According to vdW-DF-cx, a neutral Al-on-Ge antisite in Ni4AlGe [Pmc21] (24-atom cell) has an average DOS within approximately ±0.4 eV of the Fermi level of 0.560 states/eV per atom.